monoclinic CaPbTeBr₂ (space group P2/m) was studied in PBE0-1/3, where its calculated band gap equals 3.63 eV.
Within DFT (PBEsol), stannite CuZn₂InS₄ (space group I4̄2m) (+2.4% uniaxial strain along [110], other dimensions held) (remark: without LO-TO splitting) is found to have a top zone-centre optical mode of 323 cm-1.
Within DFT (PBEsol), Sc4Zr2Cr2ON (space group I4/mmm) is found to have a formation energy of -0.84 eV/atom.
tetragonal magnesium mercury selenide (MgHgSe₂) (space group P4̄m2) was studied in WC, where its frequency of the lowest Γ-point optical mode (negative values denote imaginary frequencies) equals 35.57 cm-1.
orthorhombic Al₅NP₃As (space group Imm2) was studied in HSE06 hybrid DFT, where its electron effective mass equals 0.33 m0.
cubic titanium silver selenide (TiAg₃Se₄) (space group P4̄3m) was studied in DFT-LDA, where its D(E) averaged from about 0.2 eV below to about 0.2 eV above EF equals 0.697 states/eV per atom.
Within r²SCAN+rVV10, rhombohedral Sn₄PbSeTe₄ (space group R3m) is found to have a calculated min. direct gap of 0.221 eV.
Within r2SCAN meta-GGA, tetragonal intermetallic NbIrAl₂ (space group P4/mmm) is found to have an elastic Debye temperature θD of 445.6 K.
KAg3TiSe4 (space group P-43m) was studied in DD-r²SCANH, where its calculated band gap equals 2.73 eV.
Y3MoO6 (space group R-3) was studied in HSE06 hybrid DFT, where its electron effective mass equals 0.62 m0.
rhombohedral ScBN₂ (space group R3m) was studied in HSE06 hybrid DFT, where its calculated band gap equals 2.95 eV.
tetragonal intermetallic Co₂FeGa (space group P4/mmm) (on the lattice of Co2FeAl) was studied in PET-OMat-S (machine-learned potential), where its frequency of the lowest Γ-point optical mode (negative values denote imaginary frequencies) equals 121.8 cm-1.
Within HSE06 hybrid DFT, rhombohedral sodium lutetium selenide (NaLuSe₂) (space group R3̄m) is found to have a calculated band gap of 2.79 eV.
orthorhombic GaB₄As₄Sb (space group Imm2) was studied in DFT (PBEsol), where its frequency of the lowest Γ-point optical mode (negative values denote imaginary frequencies) equals 76.91 cm-1.
Within PBEsol+D3(BJ)+SOC, tetragonal SrAc₂S₂H₄ (space group I4/mmm) is found to have a calculated band gap of 0.79 eV.
hexagonal Sb₂Te was studied in r²SCAN+D3(BJ), where its D(E) averaged from about 0.2 eV below to about 0.2 eV above EF equals 0.071 states/eV per atom.